| formula | symmetry | functional | formation energy [eV/atom] |
|---|---|---|---|
| ScCoAl2 | Cmcm | DFT (r2SCAN) | -0.51 |